First-principles data

NaAlO2 (Pna21) was studied in r2SCAN+rVV10, where its relative energy of the α-NaFeO2-type form equals 5 meV per atom.